DFT-r2SCAN gives a 2D sheet of antimony trisulfide (uniaxial Δa/a0 = -1.6%, with a the shortest lattice vector) a transverse in-plane strain ε_trans of 1.116 %.
DFT-r2SCAN predicts that CaMoS4 (I41/a) has a hole conductivity effective mass (directional harmonic mean) of 1.222 m0.
DFT-HSE06 gives MgZn6S7 (R3m, No. 160) a calculated E_gap of 3.4 eV.
mBEEF gives In2Al2PSb3 (R3m, No. 160) (remark: doubtful: it includes the strain energy of another functional's geometry) an E_form of -0.2 eV/atom.